HSE06 on r2SCAN geometries predicts that Al_Si at a 90° Si-core Shockley partial on the (0001) basal plane of hexagonal SiC [P63mc] (4H polytype, Burgers vector 1/3⟨1-100⟩, line along ⟨11-20⟩, glide plane (0001), core structure: glide set, with the single-period reconstruction, one defect per 12.3 Å of line) (remark: not checked against measurements) has a thermodynamically stable defect charge state at the core, midgap Fermi level of -1 e, a thermodynamically stable defect charge state in bulk, midgap Fermi level of -1 e and a Fermi level above the bulk VBM at which the defect at the core changes between charge states +1 and -1 of 1.36 eV.